amorphous Sn45In35Zr14Ge6 oxide by r2SCAN+rVV10 (remark: a learned potential made the glass) -> mass density ρ$_m$ 6.424 g/cm³, Young's modulus (Y) 122 GPa, mean cationic coordination number ⟨CN⟩ 5.82, average nearest-neighbor bond length 2.092 angstrom, energy of formation from the elements -2.04 eV per atom
a-In$_{13}$As$_{39}$Sb$_{17}$S$_{31}$ by r2SCAN+rVV10 (remark: a learned potential made the glass) -> mass density ρ$_m$ 4.785 g/cm³, Young's modulus (Y) 33.3 GPa, average coordination number 3.16, average nearest-neighbor bond length 2.574 angstrom, energy of formation from the elements -0.137 eV per atom
a-(In$_2$O$_3$)$_{0.22}$(ZnO)$_{0.427}$(SnO$_2$)$_{0.354}$ by r2SCAN+rVV10 (remark: a learned potential made the glass) -> mass density ρ$_m$ 6.514 g/cm³, Young's modulus (Y) 114 GPa, mean cationic coordination number ⟨CN⟩ 5.31, average nearest-neighbor bond length 2.085 angstrom, energy of formation from the elements -1.72 eV per atom
amorphous Sn56Zn32Si12 oxide by r2SCAN+rVV10 (remark: a learned potential made the glass) -> mass density ρ$_m$ 5.790 g/cm³, Young's modulus (Y) 111 GPa, mean cationic coordination number ⟨CN⟩ 5.17, average nearest-neighbor bond length 2.010 angstrom, energy of formation from the elements -1.86 eV per atom
a-Ge$_{49}$Se$_{51}$ by r2SCAN+rVV10 (remark: a learned potential made the glass) -> mass density ρ$_m$ 4.755 g/cm³, Young's modulus (Y) 29.5 GPa, average coordination number 2.99, average nearest-neighbor bond length 2.493 angstrom, energy of formation from the elements -0.127 eV per atom
a-(In$_2$O$_3$)$_{0.467}$(Ga$_2$O$_3$)$_{0.172}$(ZnO)$_{0.213}$(HfO$_2$)$_{0.148}$ by r2SCAN+rVV10 (remark: a learned potential made the glass) -> mass density ρ$_m$ 6.716 g/cm³, Young's modulus (Y) 113 GPa, mean cationic coordination number ⟨CN⟩ 5.28, average nearest-neighbor bond length 2.085 angstrom, energy of formation from the elements -2.02 eV per atom
a-(Al$_2$O$_3$)$_{0.242}$(SiO$_2$)$_{0.435}$(BaO)$_{0.323}$ by r2SCAN+rVV10 (remark: a learned potential made the glass) -> mass density ρ$_m$ 3.516 g/cm³, Young's modulus (Y) 64.8 GPa, mean cationic coordination number ⟨CN⟩ 4.98, average nearest-neighbor bond length 2.152 angstrom, energy of formation from the elements -3.20 eV per atom
a-Si$_{0.6}$Al$_{0.4}$O$_{0.554}$N$_{0.831}$ by r2SCAN+rVV10 (remark: a learned potential made the glass) -> mass density ρ$_m$ 2.949 g/cm³, Young's modulus (Y) 185 GPa, mean cationic coordination number ⟨CN⟩ 4.10, average nearest-neighbor bond length 1.769 angstrom, energy of formation from the elements -1.85 eV per atom